Calculated properties

Compound & Method & Remark & Thermodynamic threshold energy at 0 K [eV] \\
\hline
gas-phase ion-pair dissociation e⁻ + SnH2(AsH3) → SnH(AsH3)⁺ + H⁻ + e⁻ & CCSD(T)//ωB97X-D3(BJ) & not checked against measurements & 8.39 \\